Calculated properties

[MACE-MPA-0 (machine-learned potential)] Fe2CrCSn [P4/mmm, #123], +1% equibiaxial strain in (001): strain energy = 2.781 meV atom⁻¹, average in-plane stress (tensile positive) = 3.627 GPa
[N12] Ba4Co4SiGe3 [I4mm, #107], +1% equibiaxial strain in (001): near-Fermi-level density of states (DOS, window half-width ≈ 0.4 eV) = 0.838 states/eV per atom, strain energy = 1.543 meV atom⁻¹, average in-plane stress (tensile positive) = 0.862 GPa
[DFT (r2SCAN)] Y2Co4Si3P [P4mm, #99]: near-Fermi-level density of states (DOS, window half-width ≈ 0.2 eV) = 0.461 states/eV per atom, near-EF spin polarization = 28.90 %, maximum local spin moment = 0.659 μB
[DFT (r2SCAN)] CdBH5 [C2/c, #15]: mh* (harmonic average over directions) = 0.947 m₀
[DFT-PBEsol] Ru6Cu2IrCo6 [Cm, #8], -1.6% [001] uniaxial strain (remark: not the ground state): mean atomic volume = 11.9 A^3/atom
[DFT (r2SCAN)] Sc2W2BC2 [P1, #1]: mean atomic volume = 13.4 A^3/atom
[SCAN] indium telluride chloride (InTeCl) [C2/m, #12] (remark: doubtful: the cells may differ in a second way, such as a distortion that only some of them made, so their differences needn't come from the stated change): theoretical band gap Eg = 1.53 eV
[r²SCAN+rVV10+SOC] Pb4Cd2O4BrCl3 [P1], +0.75% biaxial strain in the (010) plane: effective mass of electrons = 0.51 m₀
[DFT (r2SCAN)] Hf3PbO [Cmcm], -1% biaxial strain in the (010) plane: theoretical band gap Eg = 0.00 eV
[DFT (r2SCAN)] NiIr2Cu3 [Pmmm, #47]: bulk modulus = 229 GPa
[MS0] AgSc2AsSe2 [I-4m2]: mh* (harmonic average over directions) = 0.930 m₀
[DFT-PBEsol] Sc6Zn4CdSi [Cmmm, #65]: near-Fermi-level density of states (DOS, window half-width ≈ 0.4 eV) = 0.735 states/eV per atom, polycrystalline shear modulus in the Voigt-Reuss-Hill approximation = 43.37 GPa, E_VRH = 111.2 GPa, Voigt-Reuss-Hill Poisson ratio ν_VRH = 0.282, longitudinal wave velocity of the polycrystalline aggregate = 5.305 km s⁻¹, shear sound speed (polycrystalline) = 2.922 km s⁻¹